First-principles data

PBEsol gives polar orthorhombic (Pca21) HfO2 with uncompensated vacancies on 3.12% of the O sites ((001) film at -2% biaxial strain, Hf32O62 cell, single domain, axis 1 the long one and 3 along the polarization as counted from fluorite) (remark: not checked against measurements) an elastic constant C11 of 445 GPa, an elastic constant C22 of 390 GPa, an elastic constant C33 of 393 GPa, an elastic constant C23 of 143 GPa, an elastic constant C13 of 140 GPa and an elastic constant C12 of 196 GPa.
ωB97M-V//ωB97X-D3(BJ) gives the gas-phase dissociation IrCp(CO)(py)⁻ → IrCp(py)⁻ (rearranged) + CO (py: pyridine) (remark: not checked against measurements) a dissociation energy at 0 K of 1.56 eV.
r2SCAN predicts that a Zn atom (bonded to 4 O; 2.43 Å from the defect) at interstitial H (charge +1; as a hydroxyl; nearest metals Zn at 2.4 Å, Ga at 2.5 Å, Ga at 2.5 Å, In at 2.6 Å and In at 3.0 Å) in a-InGaZnO4 (low density, 5.53 g/cc) (remark: not checked against measurements; a learned potential made the glass; without the cell's charged background, about 0.2 eV higher per unit of positive charge; with the core hole its sign may differ) has an initial-state Zn 1s binding-energy shift (relative to its element's mean in the defect-free film) of 0.27 eV and an initial-state Zn 1s binding-energy shift (relative to the same atom without the defect) of 0.23 eV.
DD-PBE0 on HSE06 geometries gives substitutional titanium on the zirconium site (Ti_Zr) in m-ZrO2 (charge +1, spin 1/2, about C1 symmetry, nucleus: Zr with 7 O at 2.04 to 2.26 Å, 2.26 Å from the atom with the most spin) (remark: not checked against measurements; a lower, rearranged state exists) a quadrupole coupling eQVzz/h of ⁹¹Zr of -37.7 MHz.
r2SCAN predicts that Te on O's site in monoclinic HfO2 in P21/c (on the O site with 4 Hf neighbours at a mean 2.20 Å, net spin 1 μB at charge +5 and 0 μB at charge +4, in a metastable form at charge +5) (remark: it has rearranged away from the named sites; one charge is never the lowest (negative U); an unsure charge correction; such energies were too low in their lab check) has a vertical emission energy if radiative (electron capture at charge +5) of 3.49 eV.
rev-vdW-DF2 predicts that an ordered monolayer of the phosphonic acid C12H27O3P (R-PO(OH)2 → RPO3* + H2, R = dodecyl) on bare Mo(110) (remark: this kind of calculation missed its lab check) has a packing density with the lowest energy per molecule (out of 3.58, 4.09 and 4.77) of 3.58 molecules/nm².
PBEsol + Landauer transport gives Cu at the (10-13)[1-210] symmetric tilt boundary in hexagonal close-packed Ru (substitutional at Ru site, 1.5 solute atoms/nm²) (remark: the same calculation in r2SCAN missed its lab check on pure metals' clean boundaries; may not be converged) a specific resistance added to the clean boundary's of 0.058 fΩ m², a specific resistance of 0.378 fΩ m², a mean electron reflection probability of 39.9 % and a Landauer conductance per area of 1.053 ×10¹⁵ S/m².
ωB97M-V//r2SCAN+rVV10 with a CCSD(T) cluster correction predicts that the reaction O-SiH3* + H2O → O-SiH2(OH)* + H2 (co-reactant's ligand exchange; following O-H* + SiH3(NiPr2) → O-SiH3* + HNiPr2; the grafted Si is bonded to one O of the surface) on a-SiO2 surface, OH coverage 4.1 nm⁻² (surface cell area 1.45 nm²) (remark: r2SCAN+rVV10 missed its lab check on barriers; one patch of a glass that a learned potential made) has an activation barrier (from the adsorbed state) of 1.46 eV, a transition-state energy (relative to the separated reactants) of 0.85 eV and a reverse barrier (from the adsorbed products) of 2.13 eV.
PBEsol on HSE06 geometries gives substitutional aluminum on the silicon site (Al_Si) in 4H-SiC in #186 (4H polytype, charge 0, spin 1/2, on the hexagonal site of Si, about C1 symmetry, nucleus: C with 4 Si at 1.88 to 1.90 Å, 3.01 Å from the atom with the most spin) (remark: the cell is far too small for this state; sensitive to the k-mesh) a net spin on the atom (in its Voronoi cell) of 0.038 electrons.
r2SCAN gives interstitial Cl in a stack of amorphous HfO2 between TiN(001) electrodes with 5.2 more O per nm² (2.3 Å from the electrode's outer plane at interface 1, 8.6×10¹³ per cm²) (remark: one site in one model; the defect moves or rebonds away from this site; includes a wider rearrangement of the stack; not checked against measurements) a formation energy at the electrode's Fermi level (against Cl2 molecules) of 0.33 eV.
rev-vdW-DF2 gives NH2 adsorbed on the Ir(111) surface precovered with 13.6 × 10^14 F atoms/cm² (1.03 nm² surface supercell) a net Bader charge on the adsorbate of 0.00 e, a work function change on adsorption of -0.44 eV and a highest harmonic wavenumber of the adsorbate of 3201 cm-1.
HSE06 on r2SCAN geometries predicts that an In atom (neighbours O at 2.03, 2.11, 2.13 and 2.18 Å; nearest metal In at 3.23 Å; 2.34 Å from the defect) at an O vacancy (charge +1; the missing O was bonded to 3 In; nearest metals In at 2.0 Å, In at 2.0 Å, In at 2.3 Å, Zn at 3.4 Å and Zn at 3.5 Å) in amorphous In-Zn oxide (In:Zn = 5:1) (remark: not checked against measurements; a learned potential made the glass; it may ionize in a larger cell; this method's Ga and In couplings were 30 to 70% too small in two measured radicals; the isotropic part lacks core polarization; this form is never the stable one in HSE06) has an isotropic ¹¹⁵In hyperfine coupling of 461 MHz, a principal ¹¹⁵In hyperfine value (smallest in size) of 451 MHz, a principal ¹¹⁵In hyperfine value (middle in size) of 452 MHz and a principal ¹¹⁵In hyperfine value (largest in size) of 480 MHz.
r2SCAN-D4//ωB97X-D3(BJ) gives gaseous Ir(MeCp)⁻ (quartet, anion of: (methylcyclopentadienyl)iridium) an electronic energy of the doublet relative to the quartet of 0.47 eV.
r2SCAN+rVV10 gives B1 MgO with 2 substitutional Be on the Mg sublattice per 16-formula-unit supercell (single SQS, (111) film under +1% biaxial strain, space group P1, pseudocubic axes a ≤ b ≤ c) (remark: not checked against measurements) a lattice constant a of 4.186 Å, a lattice constant b of 4.186 Å, a lattice constant c of 4.207 Å, a volume per formula unit of 18.42 Å³ and a largest deviation of a cell angle from 90° of 1.1 degrees.
HSE06 on r2SCAN geometries gives the perfect 60° dislocation in BP in F-43m (Burgers vector 1/2⟨110⟩, line along ⟨110⟩, glide plane (111), core structure: glide set, with a 5/7 ring and a single period, dipole array with cores 16 Å apart) (remark: not checked against measurements; the cell has little or no gap, so it may not be converged; an electronic state is unsure) a line energy (core and elastic parts, mean of the B and P cores) of 2.110 eV/Å.
r2SCAN+rVV10 gives wurtzite AlN doped with Ge (18.8% of cation sites), charge-compensated by cation vacancies (6.25% of cation sites) (zero external stress, random alloy modelled by one Al36Ge9N48 SQS) a density of 3.786 g/cm³, an effective polar phonon frequency (perpendicular to c) of 639 cm-1 and an effective polar phonon frequency (along c) of 561 cm-1.
HSE06-D3(BJ)//r2SCAN+rVV10 predicts that the reaction [C8H17O3P]H* + MoCl5 → [C8H17O3P]MoCl4* + HCl at a full inhibitor layer of octylphosphonic acid (bound by OctPO3H2 + NH2* → PC8H18O3* + NH3; 4.3 per nm²), less one molecule per cell, on amorphous Si3N4 surface with 4.3 NH2 nm⁻² and 4.3 NH nm⁻² (1.16 nm² surface unit cell) (remark: not checked against measurements; an unconfirmed saddle; its edge-sharing tetrahedra may be unusually reactive; one patch of a glass that a learned potential made; the reference layer relaxed to a lower form; the slab has a lower form) has a transition-state energy (relative to the separated reactants) of 0.52 eV and an activation barrier (from the adsorbed state) of 1.18 eV.
r2SCAN-D4//ωB97X-D3(BJ) predicts that gaseous W(CO)(PH3) (name: carbonyl(phosphine)tungsten) has an electronic energy of the quintet relative to the triplet of 0.20 eV.
RPBE gives Cu at the coincidence interface of Ru(0001) with Ta-terminated WC-type TaN(0001) (one solute atom per 1.01 nm², matched at 16:13 surface cells, rotated by 13.9°, TaN strained by 2.2% and 2.2%) (remark: the same calculation in r2SCAN missed its lab check; an idealized interface, with no sites tried inside the TaN; the conductor would break within itself first) a Rice-Wang change in the work of separation per solute atom (negative if embrittling) (solute on the Ru fracture surface) of -0.20 eV.
r2SCAN gives yttrium- and germanium-doped Pca2_1 HfO2 with the two dopants on 12.5% and 6.25% of the cation sites respectively and 3.12% of the O sites vacant for charge compensation (stress-free, single Hf26Y4Ge2O62 special quasirandom structure, lowest-barrier path found without constraints for polarization reversal in 32 formula units) (remark: not checked against measurements) a switching barrier of 21.0 meV per formula unit.
ωB97M-V/SMD//B3LYP-D4 with 12 explicit outer waters predicts that the aqueous-phase complexation reaction Sn(OH)4(H2O)2 + C6H6O2 ⇌ Sn(C6H4O2)(OH)2(H2O)2 + 2 H2O (ligand, in any protonation state: catecholate) (remark: not checked against measurements, and ωB97M-V/SMD's mean absolute error on binding constants is 1.8 log units) has a log10 of the equilibrium constant at 25 °C of 5.4 and a standard Gibbs energy of reaction at 25 °C of -30.9 kJ/mol.
ωB97M-V without VV10//ωB97X-D3(BJ) gives gaseous InMe2(OH) (name: hydroxodimethylindium) (remark: not checked against measurements) a mean static electronic polarizability of 10.0 Å³.
rev-vdW-DF2 gives the reaction Pt(CH3)2(cod)(g) + 1/2 Si2H6(g) → PtSi(s) + 5 C2H2(g) + 11/2 H2(g) (cod: 1,5-cyclooctadiene) (remark: this method missed its lab check, putting depositions too far uphill) an electronic reaction energy of 11.04 eV, a reaction free energy with each gas at 1 bar (200 °C) of 3.51 eV, a reaction free energy with each gas at 1 bar (300 °C) of 2.22 eV and a reaction free energy with each gas at 1 bar (400 °C) of 0.91 eV.
HISS predicts that a complex of platinum at a substitutional site and tin at a substitutional site (Pt_Si–Sn_Si) in Si (total spin moment of 1 μB in the +1 charge state and 0 μB in the 0 charge state) (remark: the spin is unsure) has a mass-weighted displacement ΔQ between the charge states (+1/0) of 2.35 amu^½ Å and a largest displacement of an atom between the charge states (+1/0) of 0.11 Å.
optB88-vdW//rev-vdW-DF2 gives the reaction TiNBr2* + H* → TiNBr* + HBr* on N/Ti-terminated TiN(100) (remark: the same calculation in rev-vdW-DF2 missed its lab check; freeing the products takes more than this barrier; only an estimate, as no saddle converged; a reactant or product has no intact minimum) an activation barrier from the separately adsorbed reactants of 2.25 eV.
r2SCAN+rVV10 gives the reaction Hf(NMe2)4 → C8H23HfN4* + H* (by C-H scission; Hf(NMe2)4 = tetrakis(dimethylamido)hafnium) at a full inhibitor layer of aniline (bound by aniline → C6H6N* + H*; 4.5 per nm²), less one molecule per cell, on bare (001) face of TiSi2 in the C54 structure (Strukturbericht notation) (1.57 nm² surface unit cell) (remark: other bonds change too; the inhibitors move aside, over an unknown barrier; the slab has a lower form) a reacting C-H distance at the transition state of 1.92 Å, a reacting H-Ti distance at the transition state of 1.87 Å and a reacting C-Si distance at the transition state of 3.95 Å.
r2SCAN+rVV10 gives a bilayer of α-In2Se3-type Ga2Se3 (fourfold side up) on α-In2Se3-type Ga2Se3 (fourfold side down) with its upper layer shifted 1/6 of the cell's long diagonal from AbBcA AcBbA stacking (sites lettered from the bottom, anions in capitals, AbBcA BaCcB is at 1/3) (remark: not checked against measurements) an energy relative to AbBcA BaCcB stacking of 43.20 meV per unit cell, an interlayer spacing between the facing atomic planes of 3.494 Å and an electrostatic potential step (vacuum above minus below) of 44.1 mV.
ωB97X-D3(BJ) gives the gas-phase reaction Ni(CH2CHCH2)2 + HCl → Ni(CH2CHCH2)Cl + CH3CHCH2 a Ni-Cl distance (new bond in the first product) of 2.08 Å, a Ni-Cl Mayer bond order (new bond in the first product) of 0.92, a Hirshfeld charge on the Ni in the first product of 0.16 e, a H-C distance (new bond in the second product) of 1.10 Å and a H-C Mayer bond order (new bond in the second product) of 0.96.
HSE06 gives O-vacancy defect near the interface of an amorphous Al2O3 film on amorphous SiO2 (site in the amorphous Al2O3 film, 0.6 Å off interface 1, bonds to 1 aluminum and 1 silicon) (remark: one site in one model; a metastable level; a lower structure may be missing; this method missed its lab check; includes rebonding) a vertical level above valence band of amorphous Al2O3 (charge +1 to +2) of 0.35 eV, a relaxation energy after the vertical transition (charge +1 to +2) of 2.93 eV and a mass-weighted displacement ΔQ between the charge states (+2/+1) of 9.6 amu^½ Å.
r2SCAN with a full core hole gives an O atom (neighbours Zn at 1.92 Å (which has 4 O), Zn at 2.00 Å (4 O), Zn at 2.01 Å (4 O), Zn at 2.05 Å (4 O); 2.42 Å from the defect) at an O vacancy (charge +2; the missing O was bonded to 1 Ga and 3 Zn; nearest metals Zn at 2.2 Å, Zn at 2.4 Å, Ga at 2.4 Å, Zn at 2.6 Å and Ga at 3.1 Å) in a-InGaZnO (In:Ga:Zn = 1:1:4) (remark: such values missed their lab check; a learned potential made the glass) a shift of the onset of the O K-edge absorption (relative to the same atom without the defect) of 0.00 eV and a shift of the centroid of the O K-edge absorption (relative to the same atom without the defect) of -0.26 eV.
B2GP-PLYP-D3(BJ)//ωB97X-D3(BJ) gives the reaction SiF4(g) + e⁻ → SiF3⁺(g) + F⁻(g) + e⁻ (remark: not checked against measurements) a thermochemical threshold energy at 0 K of 12.70 eV.
r2SCAN-D4//ωB97X-D3(BJ) gives the gas-phase dissociative electron attachment e⁻ + CHFCl2 → CFCl2 + H⁻ (remark: not checked against measurements) a thermochemical threshold energy at 0 K of 3.19 eV.